Relaxed structures from a DFT study of Au on Ga's site at the As core of the perfect 60° dislocation in GaAs (F-43m)

They can include metastable forms and reference structures, such as a clean host or a free molecule. Learned potentials proposed many of the starting structures, and made any amorphous part.

The defect in the dipole's cell (As288AuGa287, charge -1, net moment 1 μB), relaxed in r2SCAN:
576
Lattice="18.9511 -19.7375 -0.8986 22.6495 19.7375 0.508 0 0 16.0337" pbc="T T T"
As 24.826 -0.431 -0.226
As 23.019 -3.705 0.017
Ga 18.341 -2.881 -0.001
Ga 25.325 -2.868 0.019
Ga 23.186 -6.169 0.148
As 16.105 -3.756 0.084
As 20.617 -16.867 0.222
Ga 23.004 -16.04 0.176
As 23.21 -13.565 0.239
Ga 20.94 -9.457 0.226
As 20.881 -6.994 0.166
As 27.965 -6.91 0.214
Ga 16.276 -6.196 0.222
As 30.34 -3.429 0.192
Ga 16.123 -16.039 0.27
As 16.284 -13.585 0.327
Ga 18.592 -12.747 0.267
Ga 25.57 -12.722 0.253
As 18.634 -10.29 0.268
As 25.607 -10.234 0.257
Ga 27.96 -9.43 0.276
Ga 30.304 -5.987 0.276
Ga 14.079 -9.483 0.385
As 14.02 -7.062 0.387
Ga 11.652 -3.023 0.407
As 11.141 -0.654 0.374
As 11.793 -10.291 0.51
Ga 32.877 -2.737 0.496
Ga 9.48 -6.371 0.616
As 7.167 -7.049 0.722
As 9.477 -3.99 0.737
As 40.42 -0.441 0.665
As 33.502 -0.316 0.739
Ga 35.914 0.444 0.695
As 36.46 2.866 0.839
Ga 5.178 -2.841 0.866
As 5.708 -0.424 1.046
Ga 1.191 0.439 1.045
Ga 8.133 0.369 1.026
Ga 32.141 3.971 1.009
Ga 34.452 7.041 0.961
As 8.878 2.761 1.139
As 29.905 3.112 1.144
As 32.137 6.359 1.06
Ga 27.566 7.077 1.24
Ga 29.819 10.282 1.162
Ga 11.361 3.43 1.287
As 11.322 5.995 1.253
Ga 13.645 6.917 1.332
As 13.661 9.444 1.279
As 27.527 9.497 1.257
Ga 25.337 13.593 1.338
Ga 25.448 3.745 1.413
As 18.408 6.152 1.41
As 25.317 6.19 1.353
Ga 20.712 6.983 1.405
As 20.672 9.444 1.377
Ga 16.001 10.27 1.352
Ga 22.976 10.283 1.351
As 23.032 12.738 1.379
As 16.065 12.76 1.356
Ga 18.424 13.556 1.398
As 25.509 16.042 1.413
As 14.451 -0.545 1.545
As 16.26 2.833 1.464
As 23.214 2.862 1.505
Ga 18.557 3.686 1.493
As 18.62 16.019 1.459
Ga 20.995 16.862 1.466
Ga 16.678 0.386 1.669
Ga 23.622 0.423 1.734
As 21.367 -0.439 1.752
As 28.276 -0.355 1.774
As 19.525 -3.718 2.026
Ga 21.799 -2.88 1.991
As 26.608 -3.652 2.069
Ga 14.938 -2.928 2.07
Ga 28.952 -2.768 2.125
Ga 30.27 0.906 2.068
Ga 19.523 -16.028 2.227
Ga 22.056 -12.742 2.234
As 22.102 -10.271 2.235
Ga 24.426 -9.434 2.244
As 17.429 -7.017 2.227
As 24.39 -6.96 2.176
Ga 19.707 -6.174 2.162
Ga 26.721 -6.133 2.194
As 17.188 -16.887 2.266
As 19.719 -13.568 2.266
Ga 15.191 -12.733 2.346
As 29.123 -10.319 2.299
Ga 17.495 -9.464 2.276
As 31.479 -6.887 2.311
As 15.209 -10.299 2.374
Ga 12.879 -6.267 2.408
As 12.757 -3.856 2.392
Ga 10.646 -9.522 2.536
Ga 33.855 -6.123 2.456
As 34.015 -3.637 2.507
As 10.62 -7.124 2.593
Ga 36.451 -2.864 2.571
Ga 6.08 -6.2 2.749
As 36.967 -0.434 2.689
Ga 39.35 0.418 2.679
As 6.165 -3.768 2.846
Ga 8.468 -3.083 2.775
Ga 32.572 0.731 2.788
Ga 35.465 3.787 2.864
As 35.547 6.209 2.943
As 2.279 -0.415 3.038
As 33.173 3.086 2.982
As 9.063 -0.711 3.072
Ga 4.665 0.447 3.058
As 5.214 2.873 3.083
Ga 7.678 3.628 3.108
Ga 31.001 7.117 3.088
As 30.97 9.518 3.144
Ga 28.763 3.907 3.165
As 7.762 6.123 3.167
As 28.722 6.313 3.227
Ga 10.145 6.882 3.234
As 12.697 2.705 3.322
As 24.117 9.458 3.348
Ga 12.489 10.315 3.261
Ga 26.398 10.31 3.277
As 26.431 12.744 3.325
Ga 13.162 0.24 3.434
As 26.6 2.916 3.422
Ga 15.006 3.634 3.432
As 14.885 6.121 3.359
As 21.886 6.162 3.414
Ga 17.208 6.966 3.402
Ga 24.164 7.01 3.362
As 17.183 9.444 3.364
Ga 19.511 10.264 3.382
As 19.575 12.73 3.399
Ga 21.905 13.566 3.393
Ga 24.44 16.892 3.434
As 19.771 2.859 3.523
Ga 22.043 3.706 3.494
As 22.102 16.022 3.458
As 17.906 -0.447 3.721
Ga 20.163 0.412 3.715
Ga 27.045 0.5 3.725
As 24.826 -0.431 3.782
As 23.018 -3.703 4.028
Ga 18.342 -2.881 4.008
Ga 25.324 -2.868 4.028
As 16.107 -3.757 4.092
As 20.653 -16.861 4.214
Ga 23.044 -16.03 4.202
As 23.199 -13.561 4.247
Ga 20.938 -9.458 4.236
As 20.881 -6.995 4.176
As 27.962 -6.922 4.221
Ga 16.277 -6.197 4.23
Ga 23.184 -6.165 4.163
As 30.338 -3.435 4.2
Ga 16.12 -16.038 4.282
As 16.284 -13.584 4.337
Ga 25.567 -12.772 4.272
Ga 18.592 -12.745 4.276
As 18.632 -10.288 4.278
As 25.612 -10.275 4.251
Ga 27.959 -9.446 4.286
Ga 30.302 -5.995 4.284
Ga 14.079 -9.483 4.392
As 14.021 -7.062 4.394
Ga 11.652 -3.018 4.416
As 11.147 -0.645 4.384
As 11.793 -10.292 4.516
Ga 32.876 -2.74 4.505
Ga 9.479 -6.365 4.621
As 7.166 -7.046 4.729
As 9.474 -3.98 4.741
As 40.432 -0.439 4.671
As 33.501 -0.318 4.748
Ga 35.913 0.443 4.705
Ga 5.178 -2.85 4.878
As 36.457 2.866 4.851
Ga 1.209 0.441 5.05
Ga 32.138 3.971 5.016
Ga 34.451 7.041 4.968
As 5.717 -0.435 5.07
Ga 8.147 0.337 5.062
As 8.832 2.749 5.145
As 32.136 6.359 5.068
As 29.903 3.111 5.152
Ga 27.566 7.078 5.249
Ga 29.82 10.284 5.17
Ga 11.367 3.445 5.278
As 11.32 5.999 5.266
Ga 13.654 6.917 5.34
As 13.66 9.442 5.288
As 27.527 9.497 5.265
Ga 25.337 13.592 5.347
Ga 25.449 3.746 5.421
As 18.411 6.153 5.42
As 25.318 6.19 5.362
Ga 20.714 6.984 5.414
As 20.673 9.445 5.386
Ga 16.003 10.269 5.36
Ga 22.977 10.283 5.36
As 23.032 12.739 5.388
As 16.066 12.759 5.364
Ga 18.426 13.556 5.406
As 25.509 16.043 5.424
As 16.268 2.834 5.478
As 23.216 2.862 5.513
Ga 18.565 3.687 5.505
As 18.624 16.02 5.467
Ga 21.001 16.863 5.473
As 14.459 -0.547 5.554
Ga 16.686 0.385 5.678
Ga 23.623 0.423 5.743
As 21.368 -0.438 5.762
As 28.274 -0.358 5.782
As 19.526 -3.719 6.035
Ga 21.798 -2.878 6.001
As 26.607 -3.658 6.076
Ga 14.941 -2.932 6.078
Ga 28.95 -2.773 6.133
Ga 30.268 0.904 6.075
Ga 19.55 -16.029 6.23
As 22.102 -10.274 6.244
Ga 24.434 -9.461 6.248
As 17.428 -7.017 6.236
As 24.394 -6.981 6.179
Ga 19.707 -6.174 6.171
Ga 26.72 -6.141 6.202
As 17.206 -16.886 6.267
As 19.72 -13.569 6.274
Ga 22.055 -12.743 6.256
As 29.122 -10.324 6.311
Ga 17.493 -9.463 6.286
As 31.478 -6.89 6.32
Ga 15.19 -12.731 6.354
As 15.207 -10.297 6.382
Ga 12.88 -6.267 6.415
As 12.757 -3.856 6.399
Ga 10.647 -9.524 6.541
Ga 33.854 -6.125 6.464
As 34.016 -3.638 6.515
As 10.622 -7.126 6.594
Ga 36.453 -2.864 6.578
As 36.972 -0.434 6.695
Ga 39.358 0.419 6.684
Ga 6.079 -6.205 6.759
Ga 8.464 -3.095 6.79
Ga 32.569 0.731 6.796
As 6.161 -3.776 6.858
Ga 35.459 3.789 6.871
As 33.168 3.087 6.99
As 35.546 6.211 6.952
As 9.05 -0.729 7.092
As 2.277 -0.415 7.051
Ga 4.662 0.437 7.08
As 5.211 2.864 7.115
Ga 31.001 7.117 7.095
Ga 7.665 3.613 7.151
Ga 28.763 3.906 7.174
As 7.765 6.107 7.189
As 28.722 6.312 7.235
As 30.97 9.518 7.151
As 12.679 2.703 7.321
Ga 10.146 6.878 7.255
Ga 12.489 10.312 7.273
Ga 26.398 10.308 7.286
As 26.43 12.742 7.334
Ga 13.157 0.234 7.434
As 26.6 2.915 7.431
Ga 14.997 3.633 7.436
As 14.883 6.12 7.369
As 21.887 6.161 7.423
Ga 17.208 6.964 7.41
Ga 24.165 7.009 7.371
As 17.182 9.443 7.373
As 24.117 9.458 7.356
Ga 19.51 10.263 7.39
As 19.575 12.729 7.407
Ga 21.904 13.565 7.402
Ga 24.44 16.891 7.445
As 19.777 2.859 7.532
Ga 22.047 3.706 7.503
As 22.102 16.022 7.467
As 17.908 -0.449 7.73
Ga 20.165 0.412 7.725
Ga 27.045 0.499 7.734
As 24.826 -0.433 7.79
As 23.019 -3.709 8.033
Ga 18.343 -2.882 8.016
Ga 25.324 -2.87 8.035
As 16.108 -3.759 8.101
As 20.652 -16.863 8.23
Ga 23.044 -16.036 8.239
Ga 20.939 -9.46 8.246
As 20.882 -6.996 8.184
As 27.961 -6.926 8.23
Ga 16.276 -6.198 8.239
Ga 23.187 -6.173 8.165
As 30.338 -3.437 8.208
Ga 16.12 -16.038 8.279
As 16.284 -13.584 8.343
As 23.201 -13.566 8.264
Ga 25.57 -12.784 8.303
Ga 18.592 -12.745 8.286
As 18.632 -10.289 8.285
As 25.614 -10.285 8.264
Ga 27.959 -9.45 8.301
Ga 30.301 -5.997 8.294
Ga 14.078 -9.483 8.401
As 14.019 -7.062 8.403
Ga 11.651 -3.024 8.425
As 11.143 -0.65 8.386
As 11.791 -10.289 8.525
Ga 32.875 -2.741 8.512
Ga 9.483 -6.382 8.626
As 7.167 -7.052 8.738
As 9.48 -4.004 8.742
As 40.431 -0.439 8.679
Ga 35.912 0.443 8.708
As 33.5 -0.319 8.754
Ga 5.177 -2.855 8.89
As 36.457 2.866 8.851
Ga 32.138 3.972 9.025
Ga 34.45 7.044 8.976
As 5.714 -0.441 9.088
Ga 8.145 0.327 9.082
Ga 1.207 0.44 9.065
As 32.136 6.36 9.077
As 8.83 2.738 9.162
As 29.903 3.112 9.161
Ga 29.819 10.28 9.179
Ga 11.366 3.437 9.291
As 11.318 5.994 9.283
Ga 27.566 7.076 9.257
As 13.659 9.44 9.299
As 27.526 9.495 9.273
Ga 25.449 3.744 9.43
As 18.409 6.152 9.429
As 25.317 6.189 9.37
Ga 13.651 6.914 9.352
Ga 20.713 6.983 9.422
As 20.672 9.444 9.394
Ga 16.001 10.268 9.369
Ga 22.976 10.282 9.368
As 23.031 12.738 9.397
As 16.065 12.758 9.373
Ga 18.425 13.555 9.415
Ga 25.336 13.591 9.356
As 25.508 16.041 9.435
As 16.269 2.833 9.479
As 23.216 2.861 9.523
Ga 18.565 3.686 9.509
As 18.623 16.019 9.475
Ga 21 16.863 9.482
As 14.456 -0.55 9.559
Ga 16.682 0.384 9.684
As 21.368 -0.44 9.77
As 28.275 -0.357 9.79
Ga 23.623 0.422 9.751
As 19.526 -3.719 10.043
Ga 21.799 -2.881 10.007
As 26.607 -3.656 10.083
Ga 14.939 -2.933 10.085
Ga 28.951 -2.771 10.14
Ga 30.27 0.905 10.083
Ga 19.522 -16.028 10.232
As 17.428 -7.017 10.244
As 24.394 -6.978 10.185
Ga 19.707 -6.175 10.179
Ga 26.721 -6.138 10.209
As 17.187 -16.887 10.269
As 19.72 -13.569 10.282
Ga 22.06 -12.747 10.277
As 22.103 -10.276 10.253
As 29.121 -10.328 10.324
Ga 17.494 -9.464 10.295
Ga 24.434 -9.457 10.258
As 31.477 -6.89 10.329
Ga 15.19 -12.733 10.362
As 15.208 -10.299 10.39
Ga 12.878 -6.269 10.424
As 12.757 -3.858 10.408
Ga 33.853 -6.125 10.473
As 34.014 -3.639 10.523
Ga 10.646 -9.522 10.554
As 10.619 -7.126 10.61
Ga 36.45 -2.865 10.585
As 36.966 -0.435 10.701
Ga 39.348 0.417 10.689
Ga 6.077 -6.21 10.767
Ga 8.47 -3.126 10.789
Ga 32.572 0.732 10.803
As 6.161 -3.783 10.867
Ga 35.464 3.789 10.877
As 33.172 3.087 10.997
As 35.546 6.211 10.959
As 9.054 -0.774 11.081
As 2.276 -0.418 11.063
Ga 4.663 0.436 11.101
As 5.214 2.86 11.147
Ga 31.001 7.117 11.105
Ga 7.688 3.588 11.204
Ga 28.763 3.906 11.183
As 7.766 6.091 11.219
As 28.722 6.313 11.244
As 30.97 9.517 11.161
As 12.699 2.701 11.322
Ga 10.142 6.87 11.278
Ga 12.486 10.311 11.284
Ga 26.397 10.305 11.294
As 26.428 12.738 11.342
Ga 13.155 0.235 11.438
As 26.6 2.915 11.44
Ga 15.003 3.632 11.437
As 14.88 6.119 11.381
As 21.886 6.16 11.431
Ga 17.204 6.964 11.419
Ga 24.163 7.007 11.379
As 17.182 9.443 11.382
As 24.115 9.455 11.365
Ga 19.509 10.263 11.399
As 19.574 12.728 11.416
Ga 21.903 13.564 11.411
As 19.771 2.858 11.541
Ga 22.043 3.704 11.511
As 22.1 16.021 11.476
Ga 24.438 16.89 11.457
As 17.904 -0.448 11.738
Ga 20.161 0.411 11.732
Ga 27.046 0.499 11.742
As 24.826 -0.432 11.799
As 23.019 -3.707 12.041
Ga 18.341 -2.882 12.024
Ga 25.325 -2.869 12.043
As 16.106 -3.757 12.11
As 20.612 -16.868 12.223
As 20.881 -6.995 12.191
As 27.963 -6.917 12.237
Ga 16.276 -6.197 12.248
Ga 23.187 -6.17 12.172
As 30.339 -3.432 12.216
Ga 22.994 -16.05 12.253
Ga 16.122 -16.039 12.292
As 23.208 -13.576 12.277
Ga 25.584 -12.785 12.342
Ga 18.592 -12.748 12.295
As 18.633 -10.29 12.294
As 25.615 -10.277 12.27
Ga 20.94 -9.458 12.254
Ga 27.959 -9.44 12.31
Ga 30.303 -5.99 12.301
As 16.283 -13.585 12.352
Ga 14.078 -9.484 12.41
As 14.019 -7.063 12.411
Ga 11.649 -3.026 12.433
As 11.14 -0.656 12.385
As 11.793 -10.291 12.535
Ga 32.877 -2.738 12.52
Ga 9.48 -6.374 12.644
As 7.166 -7.052 12.747
As 40.416 -0.442 12.685
Ga 35.913 0.444 12.718
As 9.475 -3.996 12.765
As 33.501 -0.317 12.763
Ga 5.178 -2.846 12.896
As 36.459 2.867 12.862
Ga 32.141 3.971 13.033
Ga 34.452 7.042 12.985
As 5.722 -0.441 13.104
Ga 8.171 0.324 13.052
Ga 1.187 0.436 13.068
As 32.137 6.359 13.085
As 8.876 2.682 13.172
As 29.905 3.112 13.17
Ga 29.819 10.28 13.188
Ga 11.334 3.399 13.27
As 11.305 5.976 13.301
Ga 27.565 7.076 13.266
As 13.657 9.437 13.308
As 27.526 9.495 13.282
Ga 25.448 3.744 13.439
As 18.407 6.151 13.436
As 25.317 6.189 13.379
Ga 13.631 6.906 13.36
Ga 20.712 6.982 13.43
As 20.672 9.443 13.403
Ga 15.998 10.266 13.377
Ga 22.976 10.282 13.376
As 23.031 12.737 13.405
As 16.064 12.757 13.381
Ga 18.423 13.554 13.422
Ga 25.336 13.591 13.363
As 25.509 16.039 13.444
As 16.26 2.833 13.491
As 23.214 2.861 13.531
Ga 18.558 3.685 13.519
As 18.619 16.018 13.483
Ga 20.993 16.861 13.489
As 14.448 -0.545 13.572
Ga 16.676 0.385 13.693
As 21.367 -0.44 13.778
As 28.276 -0.355 13.799
Ga 23.622 0.422 13.76
Ga 21.799 -2.88 14.015
As 19.525 -3.718 14.051
As 26.608 -3.653 14.092
Ga 14.937 -2.928 14.094
Ga 28.952 -2.768 14.149
Ga 30.27 0.906 14.093
Ga 19.532 -16.032 14.249
As 24.393 -6.97 14.193
Ga 19.707 -6.174 14.187
Ga 26.721 -6.134 14.217
As 17.193 -16.887 14.284
As 19.721 -13.571 14.29
Ga 22.058 -12.743 14.274
As 22.105 -10.272 14.26
As 29.135 -10.301 14.329
Ga 17.494 -9.464 14.303
Ga 24.435 -9.448 14.26
As 17.428 -7.017 14.253
As 31.484 -6.876 14.336
Ga 15.191 -12.733 14.371
As 15.208 -10.298 14.399
Ga 12.879 -6.269 14.433
As 12.757 -3.858 14.416
Ga 33.858 -6.117 14.481
As 34.017 -3.633 14.532
Ga 10.647 -9.524 14.563
As 10.621 -7.128 14.62
Ga 36.452 -2.862 14.595
As 36.968 -0.433 14.712
Ga 39.351 0.418 14.702
Ga 6.079 -6.205 14.776
Ga 8.464 -3.093 14.811
Ga 32.572 0.732 14.812
As 6.163 -3.777 14.874
Ga 35.465 3.788 14.888
As 33.173 3.087 15.006
As 35.546 6.21 14.968
As 9.056 -0.729 15.103
As 2.244 -0.437 15.065
Ga 4.599 0.451 15.081
As 5.142 2.829 15.129
Au 7.573 3.604 15.136
Ga 31.001 7.116 15.113
Ga 28.764 3.906 15.191
As 30.97 9.517 15.17
As 12.67 2.705 15.336
As 7.777 6.125 15.257
As 28.722 6.313 15.253
Ga 10.115 6.9 15.276
Ga 12.492 10.33 15.289
Ga 26.397 10.308 15.302
As 26.601 2.916 15.448
Ga 14.983 3.629 15.449
As 14.878 6.118 15.385
As 21.886 6.161 15.439
Ga 17.202 6.962 15.426
Ga 24.163 7.009 15.387
As 17.18 9.441 15.39
As 24.116 9.457 15.373
Ga 19.507 10.261 15.407
As 19.57 12.725 15.424
As 26.43 12.742 15.351
Ga 21.899 13.56 15.419
Ga 13.148 0.245 15.454
As 19.771 2.858 15.549
Ga 22.042 3.705 15.519
As 22.089 16.014 15.484
Ga 24.421 16.88 15.46
As 17.903 -0.447 15.746
Ga 20.161 0.411 15.74
Ga 27.045 0.5 15.751
